LDA predicts that Sc replacing Sr in scheelite-type MoSrO₄ (substituted fraction x = 1/4) (remark: doubtful: it includes the strain energy of another functional's geometry) has a substitution energy of 0.93 eV. MS1 predicts that Zn replacing Ni in D011 Al₃Ni (substituted fraction x = 1/8) (remark: doubtful: it includes the strain energy of another functional's geometry) has a substitution energy of 2.06 eV. MACE-MPA-0 (machine-learned potential) gives Sb replacing Se (site 2 of 2) in ordered PbS₀.₅Se₀.₅ in Pmmm (substituted fraction x = 1/6) a substitution energy of 1.73 eV. GGA-PBEsol gives Se replacing P (site 5 of 7) in Al₅Ga₂P₇ in R3m (substituted fraction x = 1/21) (remark: doubtful) a substitution energy of 0.57 eV. r2SCAN+SOC predicts that Sr substituting for La (site 1 of 2) in La3TiPd12 in P4/mmm (1 in 6) has a substitution energy of 1.56 eV. r2SCAN+D3(BJ) gives B replacing C in ZnC in P3̄m1 (substituted fraction x = 1/18) a substitution energy of 0.29 eV. r2SCAN+SOC predicts that Cd replacing Nb in cubic NbBaO₃ (substituted fraction x = 1/8) has a substitution energy of 2.81 eV. BEEF-vdW gives Au replacing Ir (next to 4 Ir, 6 Ta and 2 W) in Ir₄WTa₃ in Pmmm (substituted fraction x = 1/16) (remark: doubtful: it includes the strain energy of another functional's geometry) a substitution energy of 1.37 eV. mBEEF gives Pt substituting for Lu in fergusonite LuNbO4 in C2/c (1 in 4) (remark: doubtful: it includes the strain energy of another functional's geometry) a substitution energy of 11.54 eV. AM05 gives Si substituting for Al (site 4 of 4) in GaAl7As8 in Amm2 (1 in 21) (remark: doubtful: it includes the strain energy of another functional's geometry) a substitution energy of 1.65 eV. HSE predicts that Mg replacing Au in AuNaO₂ in Cmcm (substituted fraction x = 1/8) (remark: doubtful: it includes the strain energy of another functional's geometry) has a substitution energy of -3.24 eV. r²SCAN predicts that Hf substituting for Zr in Zr2Ti3VC6 in P4/mmm (1 in 8) has a substitution energy of -0.33 eV. r²SCAN predicts that Lu substituting for Sc in ScNi2Cu4 in I4/mmm (1 in 4) has a substitution energy of -0.12 eV. r²SCAN gives Zn substituting for Nb in CrB-type NbB in Cmcm (1 in 14) a substitution energy of 3.28 eV. TM gives Sb substituting for S in Ti2S3 in R-3 (1 in 18) (remark: doubtful: it includes the strain energy of another functional's geometry) a substitution energy of 2.57 eV. GGA-PBEsol gives S replacing O in α-PbO₂ (substituted fraction x = 1/16) a substitution energy of 2.31 eV.